Simulation summary

GeSi₃ (P4̄m2), O_Ge defect, chemically ordered alloy, elemental reservoirs (Δμi = 0 for all species); r2SCAN with HSE06 band edges (remark: not checked against measurements); defect formation energy E^f for a mid-gap Fermi level: -0.74 eV; most stable charge state with the Fermi level at midgap: 0.00 e
isolated neutral He–Rh atom pair, lowest electronic state obtained, classical binary collision, repulsive part of the potential only, energy in the centre-of-mass frame; scalar-relativistic ωB97M-V (remark: not checked against measurements); σm at 100 eV: 1.51 Å²; σm at 300 eV: 0.790 Å²; σm at 1000 eV: 0.333 Å²; σm at 3000 eV: 0.119 Å²
Al (aluminum) (Fm3̄m), cleavage fracture on a (111) plane decorated with Ta_Al substitutional defects, Ta in the uncleaved crystal, Ta areal density 3.63 nm⁻², i.e. 1 per 4 primitive 2D cells, uncharged cell, interlayer spacing 2.30 Å at the cut; r2SCAN meta-GGA; q_Bader(Ta): -0.81 e; shortest tantalum-aluminum distance: 2.824 Å; expansion perpendicular to the sheet: 0.02 Å
Au adatom on a free-standing 1H-WSe₂ monolayer with a V_Se2 column vacancy (top and bottom Se of the same column missing); HSE06+rVV10 on r2SCAN+rVV10 geometries (remark: the same calculation in r2SCAN+rVV10 missed its lab check); binding energy at the most stable site, relative to the free atom (positive = bound): 2.84 eV; transition-state energy relative to the isolated atom, for passage through the sheet: -0.47 eV; ΔE at the most stable site, relative to an adatom on the defect-free sheet: -2.03 eV; energy of the penetration transition state referenced to the adatom on the pristine sheet: 0.34 eV
a bilayer of α-In2Se3-type Ga2Se3 (fourfold side down) in AbBcA BcCaB stacking, sites lettered from the bottom, anions in capitals; r2SCAN+rVV10 (remark: not checked against measurements); electrostatic potential of the top vacuum region relative to the bottom one: -2478.6 mV; net electron gain of the top layer from the bottom layer: -2.11 ×10¹² cm⁻²
Cu vacancy on Al-terminated D513 Cu2Al3(0001), non-reconstructed surface; RPBE + transition-state theory with r2SCAN vibrations (remark: the same calculation in r2SCAN missed its lab check on pure metals' adatoms; its lowest form is Al vacancy plus Al on Cu's site; a lower path may exist; another, rearranged cut of this plane is lower; this ideal face wouldn't be stable in equilibrium); log10 D_defect (cm²/s) at 300 °C: -12.2; log10 of the surface mass-transport diffusivity δD (cm³/s) at 100 °C, stoichiometric crystal: -36.4; log10 of the surface mass-transport diffusivity δD (cm³/s) at 300 °C, stoichiometric crystal: -26.2; log10 of the surface mass-transport diffusivity δD (cm³/s) at 400 °C, stoichiometric crystal: -23.3
low-cristobalite SiO₂ (101) facet terminated by single silanols at 4.9/nm², C atom (in C13H17Hf; bonded to 3 H and C; one of 2 alike) of the adsorbed product of the step O-H* + Hf(MeCp)2Me(OMe) → O-Hf(MeCp)2Me* + MeOH, at a coverage of 0.61/nm²; r2SCAN+rVV10 (remark: the product may have lower forms); C-H bond distance: 1.09 Å; C–C bond length: 1.49 Å; height along the surface normal, measured from the adsorbate-free slab's topmost heavy atom: 1.1 Å
oxo-transfer reaction Co(CO)₃ + N₂O → CoO(CO)₃ + N₂ in the gas phase; transition-state theory with Eckart tunneling on ωB97M-V//ωB97X-D3(BJ) (remark: this method missed its lab check on rates; spin-contaminated; needs a change of spin, so may be far slower); log10 of the reaction probability per collision (100 °C, doublet path, high-pressure limit): -13.2; log10 of the reaction probability per collision (200 °C, doublet path, high-pressure limit): -11.1; log10 of the reaction probability per collision (300 °C, doublet path, high-pressure limit): -9.7; log10 of the reaction probability per collision (400 °C, doublet path, high-pressure limit): -8.7
NiCp(NO) adsorbed on Al/Ni-terminated NiAl(110); rev-vdW-DF2; ΔE_ZPE upon adsorption: -0.01 eV; net adsorbate charge (Bader partitioning of the electron density): -1.62 e; work-function difference between the surface with and without the adsorbate, one adsorbate per 0.94 nm²: -0.54 eV; highest harmonic vibrational frequency of the adsorbate: 3157 cm-1
wurtzite GaN (P63mc), Na on Ga's site, charge 0, spin 1, about Cs symmetry, nucleus: Na with 4 N at 2.18 to 2.25 Å, part of the defect, 2.25 Å from the atom with the most spin; DD-PBE0 on HSE06 geometries; e²qQ/h for ²³Na: -5.38 MHz; site spin magnetisation (Voronoi-cell integration): 0.047 electrons
Ta in place of one Al atom 5.8 Å below the Al-terminated RuAl(100) surface; r2SCAN+rVV10 on rescaled rev-vdW-DF2 geometries (remark: the same calculation in rev-vdW-DF2 missed its lab check on pure metals); substitutional formation energy E_form (Ta supplied by solid tantalum, Al removed to solid aluminum): -0.57 eV
oxygen interstitial defect in a-In-Zn-O, In/Zn = 1/3, at a site where it rests at charge 0 as a peroxide ion, with O bonded to Zn at 2.12 Å, In at 2.16 Å, and O bonded to Zn at 1.99 Å, Zn at 2.04 Å, Zn at 2.13 Å; HISS (remark: a learned potential made the glass; not checked against measurements, and a related check on crystals missed; a single hole may be bound too weakly; one site in one model); (0/-1) thermodynamic transition level below the conduction band edge: 0.68 eV; (-1/-2) thermodynamic transition level below the conduction band edge: 1.34 eV; (0/-1) thermodynamic transition level above the valence band edge: 2.28 eV; (-1/-2) thermodynamic transition level above the valence band edge: 1.62 eV
the aqueous conversion of [Cu(C2H3N)(H2O)3]⁺ (tetrahedral, singlet, ligand bound by 1 N) to [Cu(C2H3N)(H2O)2]⁺ (T-shaped, singlet, ligand bound by 1 N), balanced by liquid water; ligand, in any protonation state: acetonitrile; ωB97M-V/SMD//B3LYP-D4 with 12 explicit outer waters and a learned potential's vibrations (remark: not checked against measurements; unsure by about 10 kJ/mol); ΔG° at 25 °C: 11.0 kJ mol⁻¹
Ba + Ba system (two neutral atoms in free space), pair energy minus the sum of the isolated-atom energies, lowest state found; scalar-relativistic PBE0 (remark: not checked against measurements); V(r = 0.35 Å): 10910.3 eV; V(r = 0.4 Å): 7526.5 eV; V(r = 0.45 Å): 5377.4 eV; V(r = 0.5 Å): 3838.7 eV; V(r = 0.6 Å): 2099.9 eV; V(r = 0.7 Å): 1281.7 eV
HfZrO₄ (HZO) (Pc), Hᵢ–Hᵢ complex, polar orthorhombic phase, Hf and Zr in alternate (001) planes, charge -1, spin 1/2, about C1 symmetry, nucleus: O with 1 H at 2.02 Å, 2 Hf at 2.06 to 2.07 Å and 1 Zr at 2.25 Å, 2.25 Å from the atom with the most spin; DD-PBE0 on HSE06 geometries (remark: this charge is never the stable one); isotropic part of the ¹⁷O hyperfine tensor: -15.8 MHz; ¹⁷O anisotropic hfi parameter (A∥ − a)/2: -3.22 MHz; ¹⁷O quadrupole coupling constant: 1.41 MHz; site spin magnetisation (Voronoi-cell integration): 0.021 electrons
amorphous InGaZnO4 of low density (5.53 g/cm³), O atom (bonded to 3 Ga at 1.85 to 2.02 Å), defect-free, quenched sample 8; HSE06 on r2SCAN geometries (remark: such values missed their lab check; a learned potential made the glass); C_Q (e²qQ/h) of ¹⁷O: 5.60 MHz
gas-phase dissociation MoCpMe(CO)3 → MoCp(CO)3 + CH3; B2GP-PLYP-D3(BJ)//ωB97X-D3(BJ) (remark: not checked against measurements); dissociation energy at 0 K: 1.96 eV
amorphous AlN, one Ar atom, at one cell's bottleneck, in a ring of 6 Al and 6 N atoms, centred 1.91 Å from the nearest atom of the undisturbed glass, closest contact Ar to Al 2.25 Å, at the transition state; r2SCAN+rVV10 (remark: a learned potential made the glass; bonds of the glass change; a lower path may be missing); guest harm. vib. freq. (highest, glass fixed): 400 cm-1; guest harm. vib. freq. (2nd highest, glass fixed): 280 cm-1
amorphous In-Zn-O with In:Zn = 1:1, 11 O atoms (those within 4 Å of the defect) at an O vacancy holding one H (charge +1; as H on metal; the missing O was bonded to 1 In and 3 Zn; nearest metals Zn at 1.9 Å, Zn at 2.0 Å, Zn at 2.1 Å, Zn at 2.7 Å and In at 3.0 Å); r2SCAN meta-GGA (remark: not checked against measurements; a learned potential made the glass; includes a lasting rearrangement of the glass; without the cell's charged background, about 0.2 eV higher per unit of positive charge); average O 1s XPS binding-energy shift (initial-state approximation, referenced to the same atoms without the defect): 0.00 eV
bond cleavage in cyclo[C(CCH)CCHCHCHCH]* yielding cyclo[C(C)CCHCHCHCH]* and CH* on the Ru(101̄5) slab; harmonic transition-state theory on RPBE//rev-vdW-DF2; log10 of the rate constant of the forward reaction in s⁻¹ at 200 °C: 2.7; log10 of the rate constant of the forward reaction in s⁻¹ at 300 °C: 4.6; log10 of the rate constant of the forward reaction in s⁻¹ at 400 °C: 5.8; log10 of the site-normalized backward rate constant in s⁻¹ at unit coverages, 300 °C: 1.3
the gas-phase ligand exchange TiF4 + SiCl4 → TiClF3 + SiCl3F; PW6B95-D3(BJ)//ωB97X-D3(BJ) (remark: not checked against measurements); ΔH_rxn at 298 K: -25.3 kJ mol⁻¹
hydrogen interstitial defect in a-In-Ga-O, In/Ga = 1/2, model 1 (180 atoms/cell), Fermi level at EC, reservoir ½H₂; r2SCAN meta-GGA (remark: a learned potential made the glass; the activation energy is too high, to judge by measurements); ΔEf(min) + ΔEm(long-range) for charge state +1: 0.38 eV
Al(C₂H₅)Cl* → Al(C₂H₅)* + Cl* step on the Al-terminated γ-TiAl(110) slab; rev-vdW-DF2 (remark: this method puts whole depositions too far uphill); energy of reaction with all species adsorbed separately: 0.15 eV
gaseous ZrF4(OMe2), name: (dimethyl ether)tetrafluorozirconium; ωB97X-D3(BJ); Hirshfeld charge of the zirconium atom: 0.89 e; Hirshfeld charge on each F atom: -0.28 e; Hirshfeld charge on the dimethyl ether ligand: 0.25 e
F-decorated O vacancy near the interface of amorphous SiO₂ on amorphous InGaZnO₄ (interface model 2), 6.6 Å into the a-InGaZnO₄ from interface 1; HSE06 hybrid DFT (remark: one site in one model; not checked against measurements); E_bind (> 0 if bound) relative to interstitial F 7.0 Å into amorphous InGaZnO₄, EF at CBM (a-InGaZnO₄): 2.14 eV
isolated Rh adatom on F-passivated Si(111) with one F per top-layer Si atom; transition-state theory on rev-vdW-DF2 with r2SCAN+rVV10's prefactor (remark: the same calculation in r2SCAN+rVV10 missed its lab check on barriers; it lies within the top layers, so is no ordinary adatom; an idealized termination); adatom hop rate per path along the easy diffusion direction at 25 °C: 7e-16 s⁻¹; adatom hop rate per path along the easy diffusion direction at 100 °C: 2e-10 s⁻¹; adatom hop rate per path along the easy diffusion direction at 250 °C: 0.00031 s⁻¹; adatom hop rate per path along the easy diffusion direction at 400 °C: 0.86 s⁻¹
180° domain wall on the (314̄0) plane in wurtzite ZnS, stepped IDB* (a kink each 3½ cells), propagating through movement of those kinks, under +4% c-plane biaxial strain; r2SCAN meta-GGA (remark: not checked against measurements); domain wall energy density: 120.8 mJ/m²; Peierls barrier of the domain wall per unit area: 50.7 mJ/m²; polarisation difference between the two domains separated by the wall: 116.1 μC cm⁻²
an isolated pair of neutral Mn and Tl atoms, lowest electronic state found, positive if the Tl end is positive; scalar-relativistic r2SCAN; dipole moment with the atoms 2.2 Å apart: -0.41 D; dipole moment with the atoms 2.4 Å apart: -0.67 D; dipole moment with the atoms 2.6 Å apart: -0.74 D
TiN (100), bare, (2,4-dimethylpentadienyl)(ethylcyclopentadienyl)ruthenium adsorbed on a full inhibitor layer of 3-hexyne (bound by hexyne → C6H9* + ½ H2; 2.8 per nm²), less one molecule per cell,, 10 Pa gas pressure, 1.78 nm² cell; transition-state theory on r2SCAN+rVV10 (remark: not checked against measurements; its electronic state is in doubt; with estimated vibrations); log10 of the equilibrium site occupancy (fraction of sites) by the intact molecule at 250 °C, neglecting reactions: -6.2
quartz-type germania, Mo_Ge defect; HSE06 hybrid DFT (remark: a further charge may be stable); most positive stable charge state: 2 e; q_min (lowest stable charge state): 0.00 e
pristine Zr-terminated (110) surface of CuAl₂-type Zr₂Si, as-cut d12 = 0.87 Å, second layer (Si), 1x1 surface unit cell; r2SCAN + Boltzmann transport (remark: this method missed its lab check on pure metals); surface diffuseness 1 − p (0 = fully specular): 0.281; resistivity size-effect coefficient per surface, Δρ × t, thick-film limit, average over current directions: 9.03 μΩ cm nm; surface-scattering contribution to the resistivity–thickness product per surface, thick-film limit, current along [001]: 4.14 μΩ cm nm; surface-scattering contribution to the resistivity–thickness product per surface, thick-film limit, current along [11̄0]: 13.93 μΩ cm nm; fraction of drift momentum lost in electron scattering, 1 - p, before relaxation (0 if specular): 0.232; excess resistivity × film thickness per surface, thick-film limit, assuming completely diffuse surface scattering: 32.18 μΩ cm nm
bilayer of a-HfO₂ on top of a-InGaZnO₄, In atom (bonded to 5 O at 2.06 to 2.28 Å; 4.1 Å from the defect's centre; 2.5 Å into the amorphous InGaZnO4 from the interface) at an O vacancy with added H (charge +3; 0.2 Å into the amorphous InGaZnO4 from the interface) in a stack; PBEsol ΔSCF on HSE06 geometries (remark: atoms' shifts narrowly missed their lab check; one small model of the interface; includes a wider rearrangement of the stack; atoms move off their sites; the passivant doesn't stay bonded at the defect); In 3d BE shift vs. the same atom without the defect: 0.19 eV; initial-state contribution to the In 3d core-level shift relative to the same atom without the defect: 0.15 eV; final-state contribution to the In 3d core-level shift relative to the same atom without the defect: 0.04 eV